DFT results

MEAM (force field) gives hexagonal Ni5Ti in P63/mmc, no. 194 a shear modulus (Hill average) of 65.29 GPa, a Young's modulus (Hill average) of 172.8 GPa, an energy relative to the Cmmm structure of 21.98 meV/atom, a Poisson's ratio (Hill average) of 0.323, a longitudinal speed of sound in a polycrystal of 5.646 km/s and a transverse speed of sound in a polycrystal of 2.886 km/s.

PET-MAD-S 1.6 (machine-learned potential) gives triclinic AuHf2Pt3Zr2 in P1, no. 1 a shear modulus (Hill average) of 40.71 GPa, a Young's modulus (Hill average) of 109.5 GPa, a highest zone-centre vibration of the computed cell of 193.7 cm⁻¹, an energy relative to the I4mm order of -10.09 meV/atom, a Poisson's ratio (Hill average) of 0.345 and a longitudinal speed of sound in a polycrystal of 3.476 km/s.

PET-MAD-S 1.6 (machine-learned potential) predicts that cubic F6WY in Fm-3m, no. 225 has a shear modulus (Hill average) of 28.14 GPa, a Young's modulus (Hill average) of 76.64 GPa, an elastic constant C11 of 252.9 GPa, an elastic constant C12 of 12.03 GPa, an elastic constant C44 of 3.63 GPa and a Poisson's ratio (Hill average) of 0.362.

PBEsol gives Ti2Al3Co3 in R-3m (on the lattice of Ti2Al3Pt3) a shear modulus (Hill average) of 53.96 GPa, a Young's modulus (Hill average) of 127.7 GPa, an elastic constant C11 of 165.8 GPa, an elastic constant C12 of 31.69 GPa, an elastic constant C13 of 28.65 GPa and an elastic constant C33 of 107.6 GPa.

MACE-MPA-0 (machine-learned potential) predicts that RuAuCd2In2 in P4/mmm has a shear modulus (Hill average) of 13.42 GPa, a Young's modulus (Hill average) of 37.58 GPa, an elastic constant C11 of 81.26 GPa, an elastic constant C12 of 58.48 GPa, an elastic constant C13 of 53.64 GPa and an elastic constant C33 of 72.21 GPa.

PET-MAD-S 1.6 (machine-learned potential) predicts that monoclinic S4SeSr3TeZn3 in C2, no. 5 has a shear modulus (Hill average) of 31.48 GPa, a Young's modulus (Hill average) of 79.74 GPa, a Poisson's ratio (Hill average) of 0.267, a longitudinal speed of sound in a polycrystal of 4.694 km/s, a transverse speed of sound in a polycrystal of 2.648 km/s and an elastic Debye temperature of 302.1 K.

MACE-MPA-0 (machine-learned potential) predicts that hexagonal C2GaSTi4 in P-6m2, no. 187 has a shear modulus (Hill average) of 110.2 GPa, a Young's modulus (Hill average) of 268.4 GPa, an elastic constant C11 of 309.8 GPa, an elastic constant C12 of 85.88 GPa, an elastic constant C13 of 89.47 GPa and an elastic constant C33 of 278.7 GPa.

MACE-MPA-0 (machine-learned potential) predicts that V6MnCo in Amm2 has a shear modulus (Hill average) of 60.26 GPa, a Young's modulus (Hill average) of 164.7 GPa, a highest zone-centre vibration of the computed cell of 278.4 cm⁻¹, an energy relative to the P4/mmm order of 4.335 meV/atom, a Poisson's ratio (Hill average) of 0.367 and a longitudinal speed of sound in a polycrystal of 6.452 km/s.